Computed values

Compound; Case; Theory; Remark; Result
adlayer of RuCp on Ru(10-11); in-plane cell area 1.59 nm²; RPBE//rev-vdW-DF2; not checked against measurements; "mean formation energy per adsorbate (0.6 per nm², against Ru(s), CH4(g) and H2(g)) 5.52 eV; mean formation energy per adsorbate (1.3 per nm², against Ru(s), CH4(g) and H2(g)) 5.59 eV; mean formation energy per adsorbate (1.9 per nm², against Ru(s), CH4(g) and H2(g)) 5.65 eV; mean formation energy per adsorbate (2.5 per nm², against Ru(s), CH4(g) and H2(g)) 5.79 eV; mean formation energy per adsorbate (3.2 per nm², against Ru(s), CH4(g) and H2(g)) 6.08 eV; mean formation energy per adsorbate (3.8 per nm², against Ru(s), CH4(g) and H2(g)) 6.28 eV"
a-SiO2 slab with 4.1 surface OH per nm²; "reaction O-H* + MoCl5 → O-MoCl4* + HCl at a full inhibitor layer of tris(dimethylamino)(methyl)silane (bound by SiMe(NMe2)3 + H* → SiC5H15N2* + C2H7N; 1.4 per nm²), surface cell area 1.45 nm², p = 10 Pa"; transition-state theory on optB88-vdW//r²SCAN+rVV10; "not checked against measurements; from a constrained structure, not a true saddle; one patch of a glass that a learned potential made; the slab has a lower form; with estimated vibrations"; log10 of the reaction probability per collision (400 °C) -2.5
3.8 HF/nm² adsorbed on hydroxylated monoclinic HfO2(001) with an initial bridging-OH coverage of 7.6 nm⁻²; surface area of 1.05 nm² per cell; r²SCAN+rVV10; -; "mean Bader charge before the modification (surface O bonded to 1 H of the added atoms) -1.28 e; mean Bader charge after the modification (surface O bonded to 1 H of the added atoms) -1.28 e; mean length of the intact back bonds to Hf before the modification (surface O bonded to 1 H of the added atoms) 1.985 Å; mean length of the intact back bonds to Hf after the modification (surface O bonded to 1 H of the added atoms) 2.127 Å"
clean Si(001)-2×1; reaction N (adatom) + Si (top layer) → N (top layer) + Si (adatom) (an adatom's exchange into the top layer), 2.36 nm² cell; HSE06-D3(BJ)//r²SCAN+rVV10; "not checked against measurements; a bare dimer is flat rather than buckled in some state; its electronic state is in doubt"; "reaction energy 0.75 eV; reaction energy (to the product, at the best site found) 0.32 eV"
gaseous GaF2I; name: difluoroiodogallium; PBE0-D3(BJ)//ωB97X-D3(BJ); -; vertical ionization energy 10.72 eV
gaseous RuCpEt(CO)2; name: dicarbonyl(cyclopentadienyl)(ethyl)ruthenium; binary-encounter-Bethe (BEB) theory on Hartree-Fock orbitals with an ωB97M-V threshold; "not checked against measurements; Hartree-Fock's electronic state may differ from DFT's"; "peak total electron-impact ionization cross section 25.8 Å²; electron energy at the peak of the ionization cross section 81 eV"
amorphous Ga-Zn mixed oxide with a molar Ga-to-Zn ratio of 1:2; "O atom (neighbours Ga at 1.85 Å (which has 4 O), Zn at 1.97 Å (3 O), Zn at 2.06 Å (3 O), Zn at 2.09 Å (5 O); 2.75 Å from the defect) at an O vacancy (charge 0; the missing O was bonded to 1 Ga and 2 Zn; nearest metals Ga at 1.5 Å, Zn at 1.6 Å, Zn at 2.0 Å, Ga at 3.1 Å and Zn at 3.6 Å)"; r²SCAN ΔSCF; "not checked against measurements; a learned potential made the glass"; core-level O 1s binding-energy shift (relative to its element's mean in the defect-free film) -0.37 eV
threefold-coordinated Ga with a dangling bond, bonded to two As and one O, near the interface of Al2O3 on the cation-terminated In0.5Ga0.5As(001) surface; 0.5 Å into the In0.5Ga0.5As from interface 2, the lower cation-terminated (001) face of In0.5Ga0.5As against Al2O3, total charge 0, reaction: Ga-H + H2O → Ga-OH + H2; HSE06 + transition-state theory with a kT/h prefactor; "one path at one site in one model; an end point may not be fully relaxed; more than one step, with one saddle converged; not checked against measurements"; "log10 of the zero-point-corrected forward rate per second (at 125 °C) 3.4; log10 of the zero-point-corrected forward rate per second (at 400 °C) 7.5"